At the r2SCAN+rVV10 level, paramontroseite vanadium dioxide (+2.4% equibiaxial strain in (010)) shows a density of states N(E) averaged over approximately E_F ± 0.4 eV of 0.407 states/eV per atom, a spin polarization P close to the Fermi level of 99.93 %, a largest local spin magnetic moment μ_spin of 0.924 μ_B, a total energy per atom referenced to zero strain of 6.629 meV per atom and an average of the two in-plane principal stresses (tension taken as positive) of 4.179 GPa.
At the rVV10 level, AgPtC4N4 [Cmcm] (with the lattice vectors of NiAgC4N4) shows a density of states N(E) averaged over approximately E_F ± 0.4 eV of 0.278 states/eV per atom.
At the DFT-HSE06 level, Au4Ge4BiSb3 [P3m1] shows a density of states N(E) averaged over approximately E_F ± 0.4 eV of 0.395 states/eV per atom and an enthalpy of mixing ΔH_mix from the P3m1 end members AuGeBi and AuGeSb of 4.174 meV per atom.
According to HSE12s+SOC, ordered Hf0.5Ti0.5Te3 [Pm] has a density of states N(E) averaged over approximately E_F ± 0.4 eV of 0.232 states/eV per atom.
At the DFT-PBEsol level, Nb8Ni3Ru [C2/m] shows a density of states N(E) averaged over approximately E_F ± 0.4 eV of 0.981 states/eV per atom, a Voigt–Reuss–Hill shear modulus of 54.15 GPa, a Young's modulus (Voigt–Reuss–Hill average) of 149.2 GPa, a Poisson's ratio (Voigt–Reuss–Hill average) of 0.377, a longitudinal sound velocity v_l (polycrystalline) of 5.478 km s⁻¹ and a speed of sound (shear waves, polycrystal) of 2.431 km s⁻¹.
At the DFT-PBEsol level, BiSn4Mg2As3 [Cm] shows a density of states N(E) averaged over approximately E_F ± 0.4 eV of 0.331 states/eV per atom.
According to DFT-r2SCAN, Al8LaZn3 [P3m1] (with the lattice vectors of Mg3LaAl8) has a density of states N(E) averaged over approximately E_F ± 0.4 eV of 0.430 states/eV per atom.
At the GW (G0W0 from PBE) level, AlW [P4/nmm] shows a density of states N(E) averaged over approximately E_F ± 0.4 eV of 0.470 states/eV per atom.
At the WC level, YRh2B2C [Fmmm] shows a density of states N(E) averaged over approximately E_F ± 0.4 eV of 0.375 states/eV per atom.
According to DFT-r2SCAN, PbSnGe4 [Cm] has a density of states N(E) averaged over approximately E_F ± 0.4 eV of 0.141 states/eV per atom, a maximum zone-centre phonon frequency ω_max of the modelled cell of 271.8 cm^-1 and an enthalpy of mixing ΔH_mix from the Imma end members SnGe2 and PbGe2 of 11.50 meV per atom.
According to DFT-PBEsol, Ga3CuIn2O6 [C2/m] has a density of states N(E) averaged over approximately E_F ± 0.4 eV of 0.213 states/eV per atom, a Voigt–Reuss–Hill shear modulus of 62.74 GPa, a Young's modulus (Voigt–Reuss–Hill average) of 164.4 GPa, a maximum zone-centre phonon frequency ω_max of the modelled cell of 621.9 cm^-1, an enthalpy of mixing ΔH_mix from the R-3m end members CuGaO2 and InGaO2 of 75.27 meV per atom and a Poisson's ratio (Voigt–Reuss–Hill average) of 0.310.
At the DFT-r2SCAN level, AgAu2Pd2La [Imm2] shows a density of states N(E) averaged over approximately E_F ± 0.4 eV of 0.237 states/eV per atom and a maximum zone-centre phonon frequency ω_max of the modelled cell of 239.1 cm^-1.
According to HLE17, SnLaP2 [P4/mmm] (remark: doubtful) has a density of states N(E) averaged over approximately E_F ± 0.4 eV of 0.374 states/eV per atom.
At the optB88-vdW level, ordered TaSnS3.5Se0.5 [P3m1] (under uniaxial strain of +1.5% in the [11-20] direction) shows a density of states N(E) averaged over approximately E_F ± 0.4 eV of 0.329 states/eV per atom.
At the GAM level, La3SbBiAs [C2/c] (1 GPa) shows a density of states N(E) averaged over approximately E_F ± 0.4 eV of 0.350 states/eV per atom.
According to AM05, InTi3N2 [P6_3/mmc] has a density of states N(E) averaged over approximately E_F ± 0.4 eV of 0.523 states/eV per atom.